Calculated properties

| Compound | Space group | System | Method | Remark | Defect formation energy [eV] |
|---|---|---|---|---|---|
| Ti4TaC4 | #87 | C(i)[0] defect, 36-atom cell, from the pure elements | r2SCAN+SOC | doubtful: it includes the strain energy of another functional's geometry | -2.6 |
| Mo2AsP | #187 | Mo(As)[0] defect, 36-atom cell, from the pure elements | N12 | doubtful: it includes the strain energy of another functional's geometry | 3.8 |
| HfZrCTe | #186 | H(i)[0] defect, 32-atom cell, from the pure elements | DFT (r2SCAN) | - | 0.9 |
| MgCrP2O7 | #5 | v(O)[0] defect (site 3 of 4), 33-atom cell, from the pure elements | hybrid DFT (HSE06) | - | 4.5 |
| Ga4Al2PAs5 | #6 | v(As)[0] defect (site 5 of 5), 24-atom cell, from the pure elements | hybrid DFT (HSE06) | doubtful: it includes the strain energy of another functional's geometry | 4.3 |
| TaNbW2Co12 | #25 | v(W)[0] defect (site 2 of 2), 32-atom cell, from the pure elements | TM | doubtful: it includes the strain energy of another functional's geometry | 4.2 |
| Cr2GaSe4 | #227 | Ga(Se)[0] defect, 28-atom cell, from the pure elements | SevenNet-l3i5 (machine-learned potential) | - | 1.8 |
| TlYbS2 | #166 | v(S)[0] defect, 28-atom cell, from the pure elements | TM | doubtful: it includes the strain energy of another functional's geometry | 1.0 |